Simulation summary

With HSE, we obtain for the (110) surface of RuSn (Pm-3m) (9.0 Å film) (remark: doubtful: the k-mesh, or the interpolation on it, may be too coarse) an electron work function of 4.6 eV.

With r2SCAN+SOC, we obtain for the (100) surface of YScTe (P4/nmm) (6.3 Å film) an electron work function of 3.4 eV.